a free-standing (001) slab of monoclinic (P21/c) ZrO₂ with 6 cation layers (+1.5% in-plane biaxial strain, unpassivated) was studied in r2SCAN+rVV10 (remark: not checked against measurements; the k-mesh can miss a band edge), where its ionisation energy (mean of both faces) equals 7.20 eV, its electron affinity referenced to the mean vacuum level of the two surfaces equals 3.28 eV and its theoretical energy gap (counting any surface states) equals 3.92 eV.

Within HSE06-D3(BJ)//r2SCAN+rVV10, the reaction Si-H* + Si2H6 → Si-SiH3* + SiH4 (ligand exchange on a hydrogen-ended surface) on Si(100)-2×1 slab with the dangling bond of every dimer atom saturated by one H (cell area 1.18 nm²) (remark: its k-points omit Γ, so the gap may be too wide) is found to have a theoretical pre-reaction bandgap of the thin slab with surface states included of 2.12 eV, a vacuum-referenced highest occupied level of the unreacted slab of -5.50 eV, a vacuum-aligned lowest empty level of the slab before the surface reaction of -3.38 eV, a theoretical thin-slab band gap with surface states for the activated complex of 2.12 eV, a theoretical band gap of the thin slab after the reaction step (surface states included, any gas-phase product removed) of 2.13 eV and a top of the slab's occupied states referenced to vacuum after the step once any gaseous product has left of -5.51 eV.

The reaction NH2* + Hacac → acac* + NH3 (Hacac = acetylacetone (enol)) on AlN(0001) fully covered by NH₂ and NH₃ in a 3:1 ratio, one per top Al site (1.00 nm² slab cell, gas phase at 10 Pa) was studied in transition-state theory on r2SCAN+rVV10 (remark: this method missed its lab check on sticking probabilities; an upper limit; from a constrained structure, not a true saddle; the polar slab has an unscreened field; with estimated vibrations), where its log₁₀ of the net reaction rate per surface site (s⁻¹) at 150 °C, side reactions ignored equals -39.4, its log₁₀ of the net reaction rate per surface site (s⁻¹) at 250 °C, side reactions ignored equals -31.8, its log₁₀ of the net reaction rate per surface site (s⁻¹) at 350 °C, side reactions ignored equals -26.7 and its log₁₀ of the net reaction rate per surface site (s⁻¹) at 450 °C, side reactions ignored equals -22.9.

an unsupported (101̄0) nanosheet of 6 cation layers taken from the wurtzite polymorph of ZnO (P6_3mc) (clean surface, 2×1 supercell) was studied in one-shot HSE06 on r2SCAN+rVV10 orbitals and geometries (remark: not checked against measurements; the k-mesh can miss a band edge), where its ionisation energy (mean of both faces) equals 7.00 eV, its electron affinity referenced to the mean vacuum level of the two surfaces equals 4.54 eV and its theoretical energy gap (counting any surface states) equals 2.46 eV.

Ti3Rh2In3 [P-62m] (r2SCAN structure) was studied in r2SCAN + Boltzmann transport with a constant mean free path (remark: not checked against measurements), where its orbital magnetoresistance with the field perpendicular to the current (three-axis average, field × mean free path = 100 T nm) equals 2.1 %, its orbital magnetoresistance with the field perpendicular to the current (three-axis average, field × mean free path = 1000 T nm) equals 69 %, its orbital magnetoresistance with field parallel to current (average of three axes, B times mean free path = 100 T nm) equals 0.65 % and its orbital magnetoresistance with field parallel to current (average of three axes, B times mean free path = 1000 T nm) equals 10 %.

The reaction O-H* + HfCl4 → O-HfCl3* + HCl on native oxide of molybdenum, modeled as amorphous MoO₃ with 4.1 OH per nm² (1.46 nm² slab cell, gas phase at 10 Pa) was studied in transition-state theory on rev-vdW-DF2//r2SCAN+rVV10 (remark: this method missed its lab check on sticking probabilities; one patch of a glass that a learned potential made), where its Arrhenius activation energy of the surface reaction starting from the adsorbed state at 250 °C equals 0.23 eV, its log10 of the rate constant from the adsorbed state in s⁻¹ at 250 °C equals 10.4, its log10 of the backward rate constant (s⁻¹) at 250 °C equals 11.5 and its log10 of the reaction probability per surface collision at 250 °C equals -0.4.

The reaction BCl3 → BCl2* + Cl* on amorphous HfO₂ surface with an OH density of 6.7 nm⁻² (surface cell area 1.19 nm²) was studied in rev-vdW-DF2//r2SCAN+rVV10 (remark: r2SCAN+rVV10 missed its lab check on barriers; one patch of a glass that a learned potential made; other bonds change too), where its apparent barrier (transition state vs. separated reactants) equals -1.85 eV.

The reaction O-Zr(C5H5)(NMe2)2* + H2O → O-Zr(C5H5)(NMe2)(OH)* + HNMe2 (co-reactant's ligand exchange; following O-H* + ZrCp(NMe2)3 → O-Zr(C5H5)(NMe2)2* + HNMe2; the grafted Zr is bonded to one O of the surface) on α-cristobalite SiO₂(101) terminated by 4.9 non-geminal single silanol groups per nm² (1.63 nm² supercell) was studied in rev-vdW-DF2//r2SCAN+rVV10 (remark: r2SCAN+rVV10 missed its lab check on barriers; a barrierless path may exist), where its ΔE‡ (from the adsorbed state) equals 0.32 eV, its apparent activation energy (TS relative to the separated reactants) equals -0.33 eV, its Ea,rev (from adsorbed products) equals 0.51 eV and its ΔE‡_overall, largest rise from any state to a subsequent one, desorption step included equals 0.32 eV.

Within non-spin-polarized r2SCAN+rVV10//rev-vdW-DF2, *NHNH → *NHN + *H over W(110) (remark: the same calculation in rev-vdW-DF2 missed its lab check; these minima needn't be the lowest) is found to have a forward barrier height from the neighbouring reactant-side minimum to the transition state of 1.196 eV and an Ea,rev from the local minimum directly following the TS of 1.710 eV.

Within r2SCAN, a Ga atom (neighbours O at 1.83, 1.84 and 1.87 Å; H at 1.65 Å; nearest metal Zn at 3.10 Å; 1.65 Å from the defect) at an O vacancy holding one H (charge +1; as H on metal; the missing O was bonded to 1 Ga and 2 Zn; nearest metals Ga at 1.9 Å, Zn at 2.1 Å, Zn at 2.2 Å, Zn at 3.0 Å and Ga at 3.0 Å) in low-density a-InGaZnO₄ model with ρ = 5.24 g·cm⁻³ (remark: not checked against measurements; a learned potential made the glass; includes a lasting rearrangement of the glass; without the cell's charged background, about 0.2 eV higher per unit of positive charge; with the core hole its sign may differ) is found to have a ΔEB(Ga 1s, initial state) with respect to the pristine-film Ga average of 0.57 eV and a Ga 1s binding energy shift in the initial-state approximation, relative to the same atom without the defect of 0.66 eV.

The reaction H2 → H* + H* (on the surface's metal atoms) on Cu(100), with half a layer of Cl in fourfold hollows (c(2×2)) (1.01 nm² slab cell, gas phase at 10 Pa) was studied in transition-state theory on optB88-vdW//r2SCAN+rVV10 (remark: r2SCAN+rVV10 missed its lab check on barriers; assumes that the H is carried off; with estimated vibrations), where its log₁₀ of the net reaction rate per surface site (s⁻¹) at 150 °C, side reactions ignored equals -17.9, its log₁₀ of the net reaction rate per surface site (s⁻¹) at 250 °C, side reactions ignored equals -13.9, its log₁₀ of the net reaction rate per surface site (s⁻¹) at 350 °C, side reactions ignored equals -11.3 and its log₁₀ of the net reaction rate per surface site (s⁻¹) at 450 °C, side reactions ignored equals -9.3.

the gas-phase reaction InEt2(hmds) + H2O → InEt(hmds)(OH) + C2H6 (hmds: bis(trimethylsilyl)amido) was studied in transition-state theory on ωB97M-V//PBE0-D3(BJ) (remark: not checked against measurements; the barrier from the reactants' complex may be much higher), where its log10 of the rate per molecule in s⁻¹ at a co-reactant partial pressure of 100 Pa and 200 °C equals -4.3, its log10 of the rate per molecule in s⁻¹ at a co-reactant partial pressure of 100 Pa and 300 °C equals -3.2 and its log10 of the rate per molecule in s⁻¹ at a co-reactant partial pressure of 100 Pa and 400 °C equals -2.4.

CaBe2Ge2-type Pd₂Sb₂Sr (relaxed using the r2SCAN functional) was studied in HSE06 + Boltzmann transport with a constant mean free path (remark: the same calculation in r2SCAN missed its lab check; so anisotropic that a polycrystal's value can lie far from the mean), where its effective carrier density derived from the magnitude of the averaged Hall coefficient at 295 K equals 9.43 ×10²² cm⁻³ and its μH(295 K) per nm of mean free path equals 0.352 cm2/V·s.

Within r2SCAN-D4/SMD//B3LYP-D4, oxidative attack of HO₂⁻ on the Ge–H bond of the germanium model cluster GeH(GeH₃)F-H in water (3 additional explicit water molecules, 1 M etchant, stepwise oxidation) (remark: this method missed its lab check; ωB97M-V's barriers for Ge and SiGe are far above those from measured etch rates) is found to have a maximum Gibbs energy rise from the reactants or any minimum to a later transition state at 25 °C of 67.9 kJ/mol and a base-10 logarithm of the per-bond Eyring rate in s⁻¹ at 25 °C and an etchant concentration of 1 mol L⁻¹ of 0.9.

the reaction IrOF₃(g) + e⁻ → IrF₃⁺(g) + O(g) + 2e⁻ was studied in CCSD(T)//ωB97X-D3(BJ) (remark: not checked against measurements; some of this molecule's thresholds have a large triples correction; includes a large, rough spin-orbit shift; a ground state's spin is unsure), where its thermochemical onset at 0 K equals 14.95 eV.

Within r2SCAN, Co on Ti's site in Ti2N [P42/mnm] (remark: not checked against measurements) is found to have a heat of solution of cobalt (references: bulk Co and bulk Ti) of 2.61 eV.